compound & symmetry & system & theory & substitution energy [eV] \\
\hline
TiRh$_{4}$Zn$_{2}$Ge & P4/mmm, #123 & Al substitutional on Ge, substitution level 1/4 & hybrid DFT (HSE06) & -1.47 \\